Calculated properties

Q: What does r²SCAN give for monoclinic Br₅Cu₂V(20-1) (Cm) (slab: large)?
A: The E_ads(H) from r2SCAN is 0.55 eV, the ΔE_CO* (r2SCAN) is -0.05 eV and the r2SCAN adsorption energy of H relative to that of CO is 0.60 eV.

Task: estimate the r²SCAN result for monoclinic As₄Au₁₉P₁₆PbPdTl₉(001) (Pm) (slab: large).
Answer: E_ads(H) from r2SCAN -0.06 eV, ΔE_CO* (r2SCAN) -0.49 eV and r2SCAN adsorption energy of H relative to that of CO 0.43 eV

Q: What does r²SCAN give for hexagonal In₁₄Ni₂₁Sb₂Sn₅(0001) (P6/mmm) (slab: large)?
A: The E_ads(H) from r2SCAN is -0.66 eV, the E_ads(S) from r2SCAN is -1.01 eV and the r2SCAN-calculated ΔΔE_ads(H − S) is 0.35 eV.

Q: What does r²SCAN give for tetragonal As₂Fe₂Sr(001) (I4/mmm) (slab: large)?
A: The E_ads(H) from r2SCAN is 0.47 eV, the ΔE_CO* (r2SCAN) is -0.64 eV and the r2SCAN adsorption energy of H relative to that of CO is 1.12 eV.

Task: estimate the r²SCAN result for cubic Ca₃Pd₄Sn₁₃ (Pm-3n) (slab: large) (remark: −0.02 eV on another face).
Answer: E_ads(H) from r2SCAN 0.21 eV

Q: What does r²SCAN give for the (001) surface of Ni8Cu3Ga4Sn2Ge2 (P1)?
A: The E_ads(H) from r2SCAN is -0.41 eV, the ΔE_CH₃* (r2SCAN) is 0.82 eV and the r2SCAN adsorption energy of H relative to that of CH₃ is -1.23 eV.

Task: estimate the r²SCAN result for Cu2Sb-type AlGeMn(001) (P4/nmm) (slab: large).
Answer: E_ads(H) from r2SCAN -0.26 eV, E_ads(N) from r2SCAN 0.39 eV and r2SCAN-calculated ΔΔE_ads(H − N) -0.66 eV

Task: estimate the r²SCAN result for the (011) surface of Co2NiGe3 (Pnma) (slab: large).
Answer: E_ads(H) from r2SCAN -0.30 eV, E_ads(Cl) from r2SCAN -1.04 eV and r2SCAN-calculated ΔΔE_ads(H − Cl) 0.74 eV